* monoclinic InAgMgTe₃ (Cm), keeping the MgAgGaTe₃ lattice: SCAN calculated band-gap energy 0.8 eV